First-principles data

A Ga atom (bonded to 4 O; 3.57 Å from the defect) at interstitial H (charge -1; as H on metal; nearest metals Ga at 1.6 Å, Ga at 2.5 Å, Ga at 2.9 Å, Ga at 3.0 Å and Ga at 3.2 Å) in a-GaZnO (Ga:Zn = 2:1) was studied in r²SCAN (remark: not checked against measurements; a learned potential made the glass; usually not the lowest form at this charge; without the cell's charged background, about 0.2 eV higher per unit of positive charge; with the core hole its sign may differ), where its initial-state chemical shift of the Ga 1s binding energy from its mean in the defect-free film equals 0.47 eV and its change in the atom's initial-state Ga 1s binding energy on introducing the defect equals 0.03 eV.